LaSbS$_{2}$F$_{2}$ (space group Pmn2$_{1}$, orthorhombic), +1.5% biaxial strain parallel to (001) by DFT (r2SCAN) => lowest optical phonon at the zone centre (negative if imaginary) -86.11 cm⁻¹, mean electronic relative permittivity 5.678, long-wavelength refractive index (mean over directions) 2.383
Cs$_{2}$AuAs (space group Cmcm, orthorhombic) by PET-MAD-S 1.6 (machine-learned potential) => volume 37 Å³/atom
SrLiBi (space group P-6m2, hexagonal) by hybrid DFT (HSE06) => volume 30 Å³/atom
ScRhNiCd (space group F-43m, cubic) by DFT (r2SCAN) => volume 16 Å³/atom